Task: estimate the r²SCAN result for Cu4Er3Ge4 [Immm].
Answer: shear modulus μ 77 GPa and Young's modulus (Y) 187 GPa

Task: estimate the HSE result for NaO6Se2Y [R3].
Answer: calculated Eg (direct) 5.31 eV